Simulation summary

With SevenNet-l3i5 (machine-learned potential), we obtain for Au2Co2Mn2NNi2 (Fmmm) a formation energy of 0.01 eV/atom.
Calculations on Be2CuGaS4 (I-42m) with PET-MAD-S 1.6+D3(BJ) (machine-learned potential) yield a formation energy of -1.02 eV/atom.
With r2SCAN+SOC, we obtain for Ag2AuSe4Si (I-42m) (remark: doubtful: it includes the strain energy of another functional's geometry) a formation energy of -0.20 eV/atom.
Calculations on SnZr2 (P6_3/mmc) with r2SCAN+D3(BJ)-ATM yield a formation energy of -0.57 eV/atom.
With HSE06, we obtain for Y2NiF8 (C2/m) a formation energy of -3.80 eV/atom.
Calculations on Mg2Mo3O8 (P6_3mc) with mBEEF (remark: doubtful: a label or description may not fit the structure that was computed) yield a formation energy of -2.39 eV/atom.
Calculations on Fe4Ge2Zr (P4_2/mnm) with MACE-MPA-0 (machine-learned potential) yield a formation energy of -0.29 eV/atom.
With PET-OMAD-S+D3(BJ) (machine-learned potential), we obtain for AlAsB2P2 (I-4m2) a formation energy of -0.17 eV/atom.